First-principles data

Q: What does PBEsol give for beta-RbCO₂?
A: The calculated widest band gap in the vicinity of the Fermi level is 2.903 eV and the calculated energy separation between the highest filled and lowest empty states is 2.903 eV.